Simulation summary

* Cr2TiO4 [I41/amd]: HSE06 hybrid DFT sizes of the largest moments within atomic spheres (Cr) 3.00 μB
* Cs2RbCeCl6 [#225]: HSE06 hybrid DFT sizes of the largest moments within atomic spheres (Ce) 0.98 μB
* Sr2CuO2I2 [#139]: HSE06 hybrid DFT sizes of the largest moments within atomic spheres (Cu) 0.67 μB
* Ba4SrIr3O12 [#12]: HSE06 hybrid DFT sizes of the largest moments within atomic spheres (Ir) 0.93 μB, sizes of the largest moments within atomic spheres (O) 0.22 μB
* CrCl2F [#71]: HSE06 hybrid DFT sizes of the largest moments within atomic spheres (Cr) 2.44 μB
* SrAcOsO6 [P-31c]: HSE06 hybrid DFT sizes of the largest moments within atomic spheres (Os) 0.43 μB
* MgMn2(BO3)2 [#146]: HSE06 hybrid DFT sizes of the largest moments within atomic spheres (Mn) 4.29 μB
* TiAu4 [#71]: HSE06 hybrid DFT sizes of the largest moments within atomic spheres (Ti) 0.73 μB
* CeMo3(BO3)4 [#155]: HSE06 hybrid DFT sizes of the largest moments within atomic spheres (Mo) 1.75 μB, sizes of the largest moments within atomic spheres (Ce) 0.95 μB
* Ca8Fe5W3O24 [#2]: HSE06 hybrid DFT sizes of the largest moments within atomic spheres (Fe) 3.98 μB
* ScMoO2 [#15]: HSE06 hybrid DFT sizes of the largest moments within atomic spheres (Mo) 1.91 μB
* Ag4CuF6 [P4/mnc]: HSE06 hybrid DFT sizes of the largest moments within atomic spheres (Cu) 0.80 μB